{"formula": "Al7P6Sb", "sg": "Cm", "xc": "PBEsol", "directionally averaged hole effective mass (harmonic mean) [mₑ]": 0.345}